Simulation summary

At the r2SCAN level, M'-YTaO4 (space group P2/c, No. 13) (-1.5% biaxial strain in the (010) plane) shows a static dielectric constant ε_0 of 15.2.
At the PBEsol level, SrB2O4 (space group Cccm, No. 66) (on the lattice of CaB2O4) shows a static dielectric constant ε_0 of 6.8.
At the r2SCAN level, In3Al2P5 (space group I-4m2, No. 119) (-2% biaxial strain in the (001) plane) shows a static dielectric constant ε_0 of 11.1.
According to PBEsol, RbSr2TaO5 (space group Immm, No. 71) has a static dielectric constant ε_0 of 21.8.